Simulation summary

- amorphous 1:1:4 indium-gallium-zinc oxide, In atom (neighbours O at 2.13, 2.22, 2.22 and 2.25 Å; H at 1.95 Å; nearest metal Zn at 3.15 Å; 1.95 Å from the defect) at an O vacancy holding one H (charge 0; as H on metal; the missing O was bonded to 2 In and 2 Zn; nearest metals In at 1.9 Å, In at 2.2 Å, Zn at 2.3 Å, Zn at 2.5 Å and In at 3.5 Å): HSE06 on r²SCAN geometries (remark: not checked against measurements; a learned potential made the glass; it may ionize in a larger cell; this method's Ga and In couplings were 30 to 70% too small in two measured radicals; the isotropic part lacks core polarization; this form is never the stable one in HSE06) isotropic ¹¹⁵In hyperfine coupling 1090 MHz, principal ¹¹⁵In hyperfine value (smallest in size) 1035 MHz, principal ¹¹⁵In hyperfine value (middle in size) 1037 MHz, principal ¹¹⁵In hyperfine value (largest in size) 1198 MHz
- amorphous InGaZnO4, In atom (neighbours O at 2.11, 2.13, 2.19, 2.24 and 2.32 Å; nearest metal Zn at 3.11 Å; 4.28 Å from the defect) at an O vacancy (charge +1; the missing O was bonded to 1 In, 1 Ga and 1 Zn; nearest metals Ga at 1.7 Å, Zn at 2.1 Å, In at 2.4 Å, Zn at 3.0 Å and Ga at 3.5 Å): LAK on r²SCAN geometries (remark: not checked against measurements; a learned potential made the glass; the isotropic part lacks core polarization; this form is never the stable one in HSE06) isotropic ¹¹⁵In hyperfine coupling 54.2 MHz, principal ¹¹⁵In hyperfine value (smallest in size) 53.1 MHz, principal ¹¹⁵In hyperfine value (middle in size) 53.5 MHz, principal ¹¹⁵In hyperfine value (largest in size) 56.1 MHz
- non-crystalline In-Zn oxide of metal composition In:Zn = 1:1, In atom (neighbours O at 2.13, 2.14, 2.15, 2.21, 2.23 and 2.40 Å; nearest metal Zn at 3.01 Å; 3.5 Å from the defect) at an O vacancy (charge +1; the missing O was bonded to 3 In; nearest metals In at 1.9 Å, In at 2.1 Å, In at 2.7 Å, Zn at 3.0 Å and Zn at 3.3 Å): r²SCAN (remark: not checked against measurements; a learned potential made the glass; this method's Ga and In couplings were 30 to 70% too small in two measured radicals; the isotropic part lacks core polarization; this form is never the stable one in HSE06) isotropic ¹¹⁵In hyperfine coupling -24.4 MHz, principal ¹¹⁵In hyperfine value (smallest in size) -24.2 MHz, principal ¹¹⁵In hyperfine value (middle in size) -24.5 MHz, principal ¹¹⁵In hyperfine value (largest in size) -24.6 MHz
- amorphous In-Ga-Zn oxide (In:Ga:Zn = 2:1:2), In atom (neighbours O at 2.06, 2.09, 2.12, 2.17 and 2.29 Å; nearest metal In at 3.00 Å; 2.29 Å from the defect) at an O vacancy (charge +1; the missing O was bonded to 2 In and 2 Zn; nearest metals In at 2.3 Å, In at 2.3 Å, Zn at 2.7 Å, Zn at 3.1 Å and In at 3.7 Å): HSE06 on r²SCAN geometries (remark: not checked against measurements; a learned potential made the glass; it may ionize in a larger cell; this method's Ga and In couplings were 30 to 70% too small in two measured radicals; the isotropic part lacks core polarization; this form is never the stable one in HSE06) isotropic ¹¹⁵In hyperfine coupling 287 MHz, principal ¹¹⁵In hyperfine value (smallest in size) 281 MHz, principal ¹¹⁵In hyperfine value (middle in size) 281 MHz, principal ¹¹⁵In hyperfine value (largest in size) 298 MHz
- amorphous 1:2:1 indium-gallium-zinc oxide, In atom (neighbours O at 2.10, 2.17, 2.17, 2.25, 2.28 and 2.38 Å; nearest metal Ga at 3.05 Å; 4.31 Å from the defect) at an O vacancy (charge +1; the missing O was bonded to 1 In and 2 Ga; nearest metals Ga at 1.6 Å, Ga at 2.8 Å, In at 2.8 Å, In at 2.9 Å and Zn at 3.2 Å): HSE06 on r²SCAN geometries (remark: not checked against measurements; a learned potential made the glass; this method's Ga and In couplings were 30 to 70% too small in two measured radicals; the isotropic part lacks core polarization; this form is never the stable one in HSE06) isotropic ¹¹⁵In hyperfine coupling 110 MHz, principal ¹¹⁵In hyperfine value (smallest in size) 109 MHz, principal ¹¹⁵In hyperfine value (middle in size) 109 MHz, principal ¹¹⁵In hyperfine value (largest in size) 112 MHz
- amorphous In-Ga oxide (In:Ga = 1:5), In atom (neighbours O at 2.08, 2.11, 2.11, 2.11 and 2.35 Å; nearest metal Ga at 3.17 Å; 2.85 Å from the defect) at an O vacancy holding two H (charge +1; as two H on metals; the missing O was bonded to 1 In and 3 Ga; nearest metals Ga at 2.1 Å, Ga at 2.3 Å, In at 2.3 Å, Ga at 2.9 Å and In at 3.6 Å): LAK on r²SCAN geometries (remark: a learned potential made the glass; the structure isn't a minimum in HSE06; the isotropic part lacks core polarization; this form is never the stable one in HSE06) isotropic ¹¹⁵In hyperfine coupling -57.8 MHz, principal ¹¹⁵In hyperfine value (smallest in size) -56.4 MHz, principal ¹¹⁵In hyperfine value (middle in size) -56.8 MHz, principal ¹¹⁵In hyperfine value (largest in size) -60.1 MHz
- amorphous 1:3:6 indium-gallium-zinc oxide, In atom (neighbours O at 2.09, 2.09, 2.16, 2.24, 2.24 and 2.29 Å; nearest metal Ga at 3.02 Å; 4.97 Å from the defect) at an O vacancy holding one H (charge 0; as H on metal; the missing O was bonded to 1 Ga and 2 Zn; nearest metals Ga at 1.7 Å, Zn at 1.8 Å, Zn at 2.2 Å, Zn at 2.6 Å and Ga at 3.2 Å): LAK on r²SCAN geometries (remark: not checked against measurements; a learned potential made the glass; the isotropic part lacks core polarization; this form is never the stable one in HSE06) isotropic ¹¹⁵In hyperfine coupling 85.0 MHz, principal ¹¹⁵In hyperfine value (smallest in size) 82.0 MHz, principal ¹¹⁵In hyperfine value (middle in size) 82.0 MHz, principal ¹¹⁵In hyperfine value (largest in size) 90.0 MHz
- amorphous 1:1:2 indium-gallium-zinc oxide, In atom (neighbours O at 2.07, 2.11 and 2.17 Å; nearest metal Zn at 2.95 Å; 1.64 Å from the defect) with the most spin in its sphere at an O vacancy (charge +1; the missing O was bonded to 1 In, 1 Ga and 2 Zn; nearest metals In at 1.6 Å, Zn at 2.3 Å, Zn at 2.5 Å, Ga at 2.7 Å and Zn at 3.5 Å): r²SCAN (remark: not checked against measurements; a learned potential made the glass; this method's Ga and In couplings were 30 to 70% too small in two measured radicals; the isotropic part lacks core polarization; this form is never the stable one in HSE06) isotropic ¹¹⁵In hyperfine coupling 5084 MHz, principal ¹¹⁵In hyperfine value (smallest in size) 4973 MHz, principal ¹¹⁵In hyperfine value (middle in size) 4975 MHz, principal ¹¹⁵In hyperfine value (largest in size) 5303 MHz
- amorphous In-Ga-Zn oxide (In:Ga:Zn = 2:1:3), In atom (neighbours O at 2.11, 2.17, 2.18, 2.19, 2.21 and 2.23 Å; nearest metal Zn at 2.88 Å; 3.48 Å from the defect) at an O vacancy holding one H (charge 0; as H on metal; the missing O was bonded to 2 In and 2 Zn; nearest metals Zn at 1.9 Å, In at 2.0 Å, Zn at 2.0 Å, In at 2.5 Å and In at 3.5 Å): HSE06 on r²SCAN geometries (remark: not checked against measurements; a learned potential made the glass; it may ionize in a larger cell; this method's Ga and In couplings were 30 to 70% too small in two measured radicals; the isotropic part lacks core polarization; this form is never the stable one in HSE06) isotropic ¹¹⁵In hyperfine coupling 63.4 MHz, principal ¹¹⁵In hyperfine value (smallest in size) 61.4 MHz, principal ¹¹⁵In hyperfine value (middle in size) 62.0 MHz, principal ¹¹⁵In hyperfine value (largest in size) 66.7 MHz
- amorphous 4:2:3 indium-gallium-zinc oxide, In atom (neighbours O at 2.05, 2.15, 2.15, 2.18 and 2.25 Å; nearest metal Zn at 3.00 Å; 5.08 Å from the defect) at an O vacancy (charge +1; the missing O was bonded to 1 In, 1 Ga and 2 Zn; nearest metals Ga at 1.9 Å, Zn at 2.2 Å, Zn at 2.2 Å, In at 2.9 Å and Ga at 3.2 Å): LAK on r²SCAN geometries (remark: not checked against measurements; a learned potential made the glass; the isotropic part lacks core polarization; this form is never the stable one in HSE06) isotropic ¹¹⁵In hyperfine coupling 48.5 MHz, principal ¹¹⁵In hyperfine value (smallest in size) 47.1 MHz, principal ¹¹⁵In hyperfine value (middle in size) 47.3 MHz, principal ¹¹⁵In hyperfine value (largest in size) 51.1 MHz
- amorphous 5:1:6 indium-gallium-zinc oxide, In atom (neighbours O at 2.01, 2.09, 2.12 and 2.18 Å; nearest metal Zn at 2.92 Å; 2.03 Å from the defect) at an O vacancy (charge +1; the missing O was bonded to 2 In, 1 Ga and 1 Zn; nearest metals Ga at 1.8 Å, In at 2.0 Å, Zn at 2.4 Å, In at 2.7 Å and In at 3.6 Å): LAK on r²SCAN geometries (remark: not checked against measurements; a learned potential made the glass; the isotropic part lacks core polarization; this form is never the stable one in HSE06) isotropic ¹¹⁵In hyperfine coupling 625 MHz, principal ¹¹⁵In hyperfine value (smallest in size) 573 MHz, principal ¹¹⁵In hyperfine value (middle in size) 588 MHz, principal ¹¹⁵In hyperfine value (largest in size) 716 MHz
- amorphous 2:3:1 indium-gallium-zinc oxide, In atom (neighbours O at 2.03, 2.07, 2.07 and 2.13 Å; nearest metal Zn at 3.28 Å; 2.29 Å from the defect) at an O vacancy (charge +1; the missing O was bonded to 3 In; nearest metals In at 1.7 Å, In at 2.2 Å, In at 2.3 Å, Ga at 3.1 Å and Zn at 3.4 Å): HSE06 on r²SCAN geometries (remark: not checked against measurements; a learned potential made the glass; this method's Ga and In couplings were 30 to 70% too small in two measured radicals; the isotropic part lacks core polarization; this form is never the stable one in HSE06) isotropic ¹¹⁵In hyperfine coupling 336 MHz, principal ¹¹⁵In hyperfine value (smallest in size) 321 MHz, principal ¹¹⁵In hyperfine value (middle in size) 323 MHz, principal ¹¹⁵In hyperfine value (largest in size) 362 MHz
- non-crystalline In-Ga oxide of metal composition In:Ga = 1:1, In atom (neighbours O at 2.03, 2.08, 2.09, 2.20 and 2.30 Å; nearest metal Ga at 3.22 Å; 5.12 Å from the defect) at an O vacancy (charge +1; the missing O was bonded to 3 Ga; nearest metals Ga at 1.8 Å, Ga at 2.0 Å, Ga at 2.5 Å, In at 3.4 Å and Ga at 3.9 Å): HSE06 on r²SCAN geometries (remark: not checked against measurements; a learned potential made the glass; it may ionize in a larger cell; this method's Ga and In couplings were 30 to 70% too small in two measured radicals; the isotropic part lacks core polarization; this form is never the stable one in HSE06) isotropic ¹¹⁵In hyperfine coupling 255 MHz, principal ¹¹⁵In hyperfine value (smallest in size) 251 MHz, principal ¹¹⁵In hyperfine value (middle in size) 251 MHz, principal ¹¹⁵In hyperfine value (largest in size) 263 MHz
- amorphous In-Ga-Zn oxide (In:Ga:Zn = 2:1:1), In atom (neighbours O at 2.13, 2.16, 2.17, 2.17 and 2.26 Å; nearest metal Zn at 2.91 Å; 2.03 Å from the defect) at an O vacancy (charge +1; the missing O was bonded to 1 In and 2 Ga; nearest metals Ga at 1.8 Å, In at 2.0 Å, Ga at 2.2 Å, Zn at 3.4 Å and In at 3.6 Å): r²SCAN (remark: not checked against measurements; a learned potential made the glass; this method's Ga and In couplings were 30 to 70% too small in two measured radicals; the isotropic part lacks core polarization; this form is never the stable one in HSE06) isotropic ¹¹⁵In hyperfine coupling 782 MHz, principal ¹¹⁵In hyperfine value (smallest in size) 744 MHz, principal ¹¹⁵In hyperfine value (middle in size) 751 MHz, principal ¹¹⁵In hyperfine value (largest in size) 851 MHz
- non-crystalline In-Zn oxide of metal composition In:Zn = 5:1, In atom (neighbours O at 2.10, 2.12, 2.22, 2.23, 2.31 and 2.46 Å; nearest metal Zn at 3.14 Å; 4.61 Å from the defect) at interstitial H (charge 0; as H on metal; nearest metals Zn at 1.9 Å, Zn at 2.8 Å, Zn at 3.0 Å, In at 3.0 Å and In at 3.1 Å): LAK on r²SCAN geometries (remark: a learned potential made the glass; the isotropic part lacks core polarization; this form is never the stable one in HSE06) isotropic ¹¹⁵In hyperfine coupling 43.8 MHz, principal ¹¹⁵In hyperfine value (smallest in size) 38.9 MHz, principal ¹¹⁵In hyperfine value (middle in size) 39.3 MHz, principal ¹¹⁵In hyperfine value (largest in size) 53.1 MHz
- amorphous 3:1:2 indium-gallium-zinc oxide, In atom (neighbours O at 2.12, 2.12, 2.12, 2.22, 2.22 and 2.33 Å; nearest metal Ga at 3.03 Å; 4.39 Å from the defect) at an O vacancy (charge +1; the missing O was bonded to 2 In, 1 Ga and 1 Zn; nearest metals Ga at 1.8 Å, In at 2.2 Å, In at 2.6 Å, Zn at 2.7 Å and Ga at 3.7 Å): HSE06 on r²SCAN geometries (remark: not checked against measurements; a learned potential made the glass; it may ionize in a larger cell; this method's Ga and In couplings were 30 to 70% too small in two measured radicals; the isotropic part lacks core polarization; this form is never the stable one in HSE06) isotropic ¹¹⁵In hyperfine coupling 138 MHz, principal ¹¹⁵In hyperfine value (smallest in size) 136 MHz, principal ¹¹⁵In hyperfine value (middle in size) 136 MHz, principal ¹¹⁵In hyperfine value (largest in size) 141 MHz
- non-crystalline In-Zn oxide of metal composition In:Zn = 1:2, In atom (neighbours O at 2.08, 2.12, 2.18 and 2.27 Å; nearest metal Zn at 2.93 Å; 2.02 Å from the defect) with the most spin in its sphere at an O vacancy (charge +1; the missing O was bonded to 1 In and 2 Zn; nearest metals Zn at 1.9 Å, In at 2.0 Å, Zn at 2.9 Å, Zn at 3.3 Å and Zn at 3.4 Å): LAK on r²SCAN geometries (remark: not checked against measurements; a learned potential made the glass; it may ionize in a larger cell; the isotropic part lacks core polarization; this form is never the stable one in HSE06) isotropic ¹¹⁵In hyperfine coupling 2478 MHz, principal ¹¹⁵In hyperfine value (smallest in size) 2418 MHz, principal ¹¹⁵In hyperfine value (middle in size) 2422 MHz, principal ¹¹⁵In hyperfine value (largest in size) 2592 MHz
- non-crystalline In-Zn oxide of metal composition In:Zn = 1:3, In atom (neighbours O at 2.03, 2.09, 2.12, 2.24 and 2.26 Å; nearest metal Zn at 3.01 Å; 3.2 Å from the defect) at interstitial H (charge 0; as H on metal; nearest metals Zn at 1.8 Å, Zn at 2.0 Å, In at 2.3 Å, In at 3.0 Å and Zn at 3.1 Å): r²SCAN (remark: a learned potential made the glass; the structure isn't a minimum in HSE06; this method's Ga and In couplings were 30 to 70% too small in two measured radicals; the isotropic part lacks core polarization; this form is never the stable one in HSE06) isotropic ¹¹⁵In hyperfine coupling -49.2 MHz, principal ¹¹⁵In hyperfine value (smallest in size) -48.9 MHz, principal ¹¹⁵In hyperfine value (middle in size) -49.1 MHz, principal ¹¹⁵In hyperfine value (largest in size) -49.5 MHz
- non-crystalline In-Ga oxide of metal composition In:Ga = 3:1, In atom (neighbours O at 2.07, 2.12, 2.17, 2.27 and 2.30 Å; nearest metal Ga at 3.10 Å; 4.79 Å from the defect) at an O vacancy (charge +1; the missing O was bonded to 2 In and 1 Ga; nearest metals Ga at 1.8 Å, In at 2.5 Å, In at 2.6 Å, Ga at 2.9 Å and In at 3.6 Å): HSE06 on r²SCAN geometries (remark: not checked against measurements; a learned potential made the glass; it may ionize in a larger cell; this method's Ga and In couplings were 30 to 70% too small in two measured radicals; the isotropic part lacks core polarization; this form is never the stable one in HSE06) isotropic ¹¹⁵In hyperfine coupling 45.7 MHz, principal ¹¹⁵In hyperfine value (smallest in size) 44.0 MHz, principal ¹¹⁵In hyperfine value (middle in size) 44.6 MHz, principal ¹¹⁵In hyperfine value (largest in size) 48.5 MHz
- a-In₂O₃, In atom (neighbours O at 2.06, 2.08, 2.11 and 2.16 Å; nearest metal In at 3.32 Å; 4.98 Å from the defect) at an O vacancy (charge +1; the missing O was bonded to 4 In; nearest metals In at 2.0 Å, In at 2.2 Å, In at 2.3 Å, In at 2.7 Å and In at 3.4 Å): LAK on r²SCAN geometries (remark: not checked against measurements; a learned potential made the glass; it may ionize in a larger cell; the isotropic part lacks core polarization; this form is never the stable one in HSE06) isotropic ¹¹⁵In hyperfine coupling 123 MHz, principal ¹¹⁵In hyperfine value (smallest in size) 121 MHz, principal ¹¹⁵In hyperfine value (middle in size) 121 MHz, principal ¹¹⁵In hyperfine value (largest in size) 128 MHz
- non-crystalline In-Zn oxide of metal composition In:Zn = 2:1, In atom (neighbours O at 2.12, 2.15, 2.19, 2.21, 2.26 and 2.43 Å; nearest metal Zn at 3.11 Å; 5.46 Å from the defect) at an O vacancy holding one H (charge 0; as H on metal; the missing O was bonded to 4 In; nearest metals In at 2.0 Å, In at 2.2 Å, In at 2.2 Å, In at 2.7 Å and Zn at 3.6 Å): LAK on r²SCAN geometries (remark: not checked against measurements; a learned potential made the glass; it may ionize in a larger cell; the isotropic part lacks core polarization; this form is never the stable one in HSE06) isotropic ¹¹⁵In hyperfine coupling 86.0 MHz, principal ¹¹⁵In hyperfine value (smallest in size) 83.0 MHz, principal ¹¹⁵In hyperfine value (middle in size) 83.0 MHz, principal ¹¹⁵In hyperfine value (largest in size) 90.0 MHz
- amorphous 4:1:1 indium-gallium-zinc oxide, In atom (neighbours O at 2.14, 2.18, 2.19, 2.22, 2.24 and 2.38 Å; nearest metal Zn at 3.00 Å; 4.98 Å from the defect) at an O vacancy (charge +1; the missing O was bonded to 2 In and 1 Ga; nearest metals In at 1.5 Å, Ga at 2.6 Å, In at 2.7 Å, Zn at 3.2 Å and In at 4.7 Å): HSE06 on r²SCAN geometries (remark: not checked against measurements; a learned potential made the glass; this method's Ga and In couplings were 30 to 70% too small in two measured radicals; the isotropic part lacks core polarization; this form is never the stable one in HSE06) isotropic ¹¹⁵In hyperfine coupling 64.4 MHz, principal ¹¹⁵In hyperfine value (smallest in size) 61.7 MHz, principal ¹¹⁵In hyperfine value (middle in size) 61.9 MHz, principal ¹¹⁵In hyperfine value (largest in size) 69.7 MHz